DFT results

Crystal; Case; Theory; Remark; Energy above the polar Pca2_1 film [meV per formula unit]
Ba-substituted polar orthorhombic Hf₀.₅Zr₀.₅O₂ with Ba on 3.12% of cation sites and 1.56% of the O sites vacant to compensate it; polar-phase (111) in-plane lattice, ε∥ = -1%, this phase in its lowest-energy epitaxial orientation, single quasirandom Zr₁₆Hf₁₅BaO₆₃ supercell; HSE06 on r2SCAN+rVV10 geometries; not checked against measurements; 0.0
non-polar orthorhombic (Pbcn) HfO2 with N on 3.12% of the anion sites and compensating vacancies on 1.56% of the O sites; in-plane lattice fixed to that of the (111)-oriented polar phase under +2% biaxial strain, own lowest-energy orientation, Hf₃₂O₆₁N₂ supercell; HSE06 on r2SCAN+rVV10 geometries; not checked against measurements; 21.2